According to PET-OMat-S (machine-learned potential), ordered Hf₀.₅Ti₀.₅Si in Pmc2₁ ((001) plane strained biaxially by +4.5%, remaining dimensions unchanged) has an E_strain of 64.50 meV per atom and an average in-plane stress (tensile positive) of 12.99 GPa.
At the DFT-PBEsol level, Cu₃In₂AlO₆ in C2/m (+1.5% biaxial strain parallel to (010)) shows an E_strain of 5.263 meV per atom and an average in-plane stress (tensile positive) of 4.873 GPa.
According to DFT (r2SCAN), Ba₄Zr₃SnO₁₂ in P4/mmm (+1% biaxial strain parallel to (001)) has an E_strain of 3.096 meV per atom and an average in-plane stress (tensile positive) of 3.306 GPa.
At the MACE-MPA-0 (machine-learned potential) level, MgCdSiGeO6 in R3 (+2.25% biaxial strain in the (0001) plane) shows an E_strain of 14.08 meV per atom and an average in-plane stress (tensile positive) of 9.414 GPa.
At the DFT-PBE level, RbRu₂Ge₂ in Fddd (+1% biaxial strain parallel to (100)) shows an E_strain of 1.496 meV per atom and an average in-plane stress (tensile positive) of 1.127 GPa.
According to EAM (force field), Fe₅Co₄Pt₂Ni₃ in P4mm (under uniaxial strain of -3% in the [001] direction) has an E_strain of 2.606 meV per atom and an axial stress under uniaxial loading (tensile positive) of -2.374 GPa.
According to SevenNet-l3i5 (machine-learned potential), ordered Hf₀.₅Zr₀.₅O₂ in P4̄m2 ([001] axis strained by +1.6%, remaining dimensions unchanged) has an E_strain of 2.111 meV per atom and an axial stress under uniaxial loading (tensile positive) of 3.569 GPa.
At the PBE+D3(BJ) level, ordered In₀.₅Ga₀.₅S₀.₂₅Se₀.₇₅ in P3m1 (-2% biaxial strain parallel to (0001)) shows an E_strain of 6.656 meV per atom and an average in-plane stress (tensile positive) of -2.017 GPa.
At the SevenNet-0 (machine-learned potential) level, ordered In₀.₅Ga₀.₂₅Al₀.₂₅Sb in P3m1 ((112̄0) plane strained biaxially by -3.6%, remaining dimensions unchanged) shows an E_strain of 26.26 meV per atom and an average in-plane stress (tensile positive) of -3.804 GPa.
At the PET-MAD-S 1.6 (machine-learned potential) level, IrPdSi2 in Pmn21 (-3% biaxial strain in the (001) plane) shows an E_strain of 27.11 meV per atom and an average in-plane stress (tensile positive) of -10.53 GPa.
According to MACE-MPA-0 (machine-learned potential), ordered FeGe₀.₂₅Si₀.₇₅ in R3 (+2% biaxial strain parallel to (0001)) has an E_strain of 9.917 meV per atom and an average in-plane stress (tensile positive) of 6.729 GPa.
At the MACE-MPA-0 (machine-learned potential) level, Bi₄PO₄Cl in C2/m (-2% biaxial strain parallel to (001)) shows an E_strain of 5.338 meV per atom and an average in-plane stress (tensile positive) of -2.175 GPa.
According to DFT-PBEsol, LaY3N4 in Cmmm (+1% biaxial strain in the (001) plane) has an E_strain of 3.152 meV per atom and an average in-plane stress (tensile positive) of 3.322 GPa.
At the PET-MAD-S 1.6 (machine-learned potential) level, Cs2O in R-3m (+1.5% shear strain between [0001] and [1-100]) (remark: doubtful: it relaxed to a cell whose proportions differ from the given one's by over 8%) shows an E_strain of 0.292 meV per atom and a shear stress τ of 0.034 GPa.
According to DFT-PBE, gallium monophosphide in R3̄m (+1% biaxial strain parallel to (112̄0)) has an E_strain of 1.963 meV per atom and an average in-plane stress (tensile positive) of 1.625 GPa.
At the PET-MAD-S 1.6 (machine-learned potential) level, ordered Cd₀.₂Zn₀.₈S in R3m (under uniaxial strain of +0.75% in the [0001] direction) shows an E_strain of 0.439 meV per atom and an axial stress under uniaxial loading (tensile positive) of 0.879 GPa.
According to SevenNet-0 (machine-learned potential), Fe₆SnGe₂Si₃ in P3m1 (under uniaxial strain of +1.2% in the [0001] direction) has an E_strain of 0.868 meV per atom and an axial stress under uniaxial loading (tensile positive) of 1.688 GPa.
At the PET-OMAD-S (machine-learned potential) level, ordered Si₀.₅Sn₀.₅ in Cm ((001) plane strained biaxially by +1.5%, remaining dimensions unchanged) shows an E_strain of 4.756 meV per atom and an average in-plane stress (tensile positive) of 1.855 GPa.
At the PW91 level, In₂NAs in Pmn2₁ (+2.4% biaxial strain parallel to (001)) (remark: doubtful) shows an E_strain of 9.352 meV per atom.
At the PET-OMat-S (machine-learned potential) level, Ta3AlC2 in P63/mmc (+1.2% biaxial strain in the (10-10) plane) shows an E_strain of 4.955 meV per atom and an average in-plane stress (tensile positive) of 4.813 GPa.
According to DFT-PBE, W₂MoO₉ in Cmmm (+1% biaxial strain parallel to (010)) has an E_strain of 4.146 meV per atom and an average in-plane stress (tensile positive) of 4.435 GPa.
At the PET-MAD-S 1.6 (machine-learned potential) level, ordered SrHf₀.₅Ti₀.₅O₃ in Amm2 (+1.2% shear, axes [001] and [100]) shows an E_strain of 0.489 meV per atom and a shear stress τ of 0.985 GPa.
According to PET-OMat-S (machine-learned potential), GeSi₃C₃Sn in P3m1 (+2.4% biaxial strain parallel to (112̄0)) has an E_strain of 14.34 meV per atom and an average in-plane stress (tensile positive) of 6.437 GPa.
At the MACE-MPA-0 (machine-learned potential) level, niobium(IV) oxide in I4₁/a (-0.75% biaxial strain parallel to (001)) shows an E_strain of 1.156 meV per atom and an average in-plane stress (tensile positive) of -1.991 GPa.
At the Stillinger-Weber (force field) level, CdZn₅S₃Se₃ in Cm (+1.5% biaxial strain parallel to (100)) shows an E_strain of 4.694 meV per atom and an average in-plane stress (tensile positive) of 2.213 GPa.
At the rigid-ion Morse (force field) level, Ba₂ZrSnO₆ in P4/mmm (+1.2% biaxial strain parallel to (110)) shows an E_strain of 4.331 meV per atom and an average in-plane stress (tensile positive) of 3.910 GPa.
According to SevenNet-0 (machine-learned potential), CoAl in Cm (+2% biaxial strain in the (010) plane) has an E_strain of 4.885 meV per atom and an average in-plane stress (tensile positive) of 3.298 GPa.
At the MACE-MPA-0 (machine-learned potential) level, InAlO₃ in R3c (+1% biaxial strain parallel to (0001)) shows an E_strain of 2.720 meV per atom and an average in-plane stress (tensile positive) of 4.125 GPa.
At the DFT-PBE level, CdZrCSe in P3m1 (under uniaxial strain of -2% in the [0001] direction) shows an E_strain of 1.740 meV per atom and an axial stress under uniaxial loading (tensile positive) of -1.086 GPa.
According to DFT-PBEsol, ordered Mg₀.₂₅Cd₀.₅Zn₀.₂₅Se in Amm2 (under uniaxial strain of -2.4% in the [100] direction) has an E_strain of 2.543 meV per atom and an axial stress under uniaxial loading (tensile positive) of -1.236 GPa.
According to PET-OMat-S (machine-learned potential), NaGa4 in I4/mmm (+1% uniaxial strain along [001]) has an E_strain of 0.476 meV per atom and an axial stress under uniaxial loading (tensile positive) of 0.755 GPa.
According to DFT (LDA), MoSeTe in P6̄m2 (-1% biaxial strain parallel to (0001)) has an E_strain of 3.044 meV per atom and an average in-plane stress (tensile positive) of -2.102 GPa.